Calculated properties

r2SCAN with HSE06 band edges gives interstitial platinum in polar orthorhombic ZrO<sub>2</sub> (remark: a lower state may be missing; such peaks were too low in GaN) an emission peak energy for radiative electron capture in charge state +1 of 1.42 eV.